Calculated properties

monoclinic SrCa<sub>5</sub>Se<sub>6</sub>(0 1 0) slab in C2/m, No. 12, 12.6 Å film by HSE06 hybrid DFT → calculated smallest direct gap 2.798 eV
Y2GeCl2 in R-3m, sheet, 3 layers by vdW-DF → calculated smallest direct gap 0.644 eV